Calculated properties

KAuCl4 (C2/c)
functional: LAK
remark: doubtful
conduction-band effective mass: 7.76 m0

Rb$_2$Cu$_2$SSe (Amm2, No. 38)
functional: r²SCAN
conduction-band effective mass: 0.39 m0

KTiO$_3$ (C2/m, No. 12)
functional: HSE
conduction-band effective mass: 1.36 m0

SrYO2Br (I4mm)
functional: r²SCAN
conduction-band effective mass: 0.46 m0

LaBrClI (Pm, No. 6), superlattice with a 3 + 3 repeat
functional: revTPSS
remark: doubtful
conduction-band effective mass: 3.18 m0

Eu2Li2Te2HF (P21/m), 2 + 2 superlattice
functional: r²SCAN
conduction-band effective mass: 0.54 m0

β-CuCNS (P6$_3$mc, No. 186)
functional: r²SCAN
conduction-band effective mass: 0.76 m0

delafossite AgAlO$_2$ (R-3m, No. 166)
functional: HISS
conduction-band effective mass: 0.60 m0

RbKH$_2$S$_2$O$_6$ (P1, No. 1), superlattice with a 1 + 1 repeat
functional: r²SCAN
conduction-band effective mass: 1.47 m0

ScInNb2O8 (P2), 1 + 1 superlattice
functional: mTASK
remark: doubtful
conduction-band effective mass: 1.16 m0

SrAgBiS3 (P21/m)
functional: LDA
conduction-band effective mass: 0.31 m0

CuAgAl$_2$O$_4$ (R-3m, No. 166), superlattice with a 1 + 1 repeat
functional: BLYP
conduction-band effective mass: 0.73 m0

Mg2SiGeO6 (C2/m), 1 + 1 superlattice
functional: GGA-PBEsol
conduction-band effective mass: 0.35 m0

Ag2InGaO4 (P2/m), 1 + 1 superlattice
functional: r2SCAN+D4
conduction-band effective mass: 0.32 m0

LiHg$_2$InS$_4$ (I-4, No. 82)
functional: TASK
conduction-band effective mass: 0.25 m0